Computed values

compound & space group & functional & enthalpy of formation [eV per atom] \\
\hline
Pb3Hg2ZnS6 & P3m1 & r2SCAN+SOC & -0.39 \\